V_O near the m-HfO2(001)/a-SiO2 interface (0.6 Å into the amorphous SiO2 from interface 1, total charge 0, reaction: the O vacancy + H2 → 2 H on its cations) was studied in HSE06 hybrid DFT (remark: one path at one site in one model; a lower spin state wasn't relaxed; not checked against measurements), where its transition-state energy, ETS, with the bare neutral site and H2 in the gas phase as the energy zero equals 2.19 eV.

Within HSE06 hybrid DFT, a regular In-O bond near the interface of amorphous SiO2 on amorphous InGaZnO4 (model 2) (0.4 Å into the amorphous SiO2 from interface 1, total charge 0, reaction: among the atoms of In-O + H2, a step that breaks H-H and forms In-H and O-H) (remark: one path at one site in one model; a more direct path may be much lower; not checked against measurements) is found to have a transition-state energy, ETS, with the bare neutral site and H2 in the gas phase as the energy zero of 1.76 eV.